DFT results

Cd4OS3 (Pmn21) / HSE06 / enthalpy of formation: -0.80 eV per atom
ZrAu6Al (P4/mmm) / HSE06 / enthalpy of formation: -0.23 eV per atom
samarium disulfide (SmS2) (P21/c) / rVV10 / enthalpy of formation: -1.81 eV per atom
La2YScO6 (P-6m2) / r²SCAN / enthalpy of formation: -3.52 eV per atom
Ca2LaBiO6 (C2/m) / PBEsol / enthalpy of formation: -2.45 eV per atom
HfSn2S6 (C2/m) / HSE06+D3(BJ) (remark: doubtful: it includes the strain energy of another functional's geometry) / enthalpy of formation: -0.98 eV per atom
Cd3S2Te (Cm), P1 order / HSE06 / enthalpy of formation: -0.66 eV per atom
CuGe2P3 (Imm2) / r²SCAN-L / enthalpy of formation: -0.11 eV per atom